DFT results

| Crystal | Symmetry | Functional | Enthalpy of formation [eV atom⁻¹] |
|---|---|---|---|
| Fe4Co3MnB4 | Amm2, orthorhombic | PET-OMat-S (machine-learned potential) | -0.3 |